DFT results

Crystal	Symmetry	Functional	V/N [Å³/atom]
SnAuAgPd3	Pm	MACE-MPA-0 (machine-learned potential)	17.0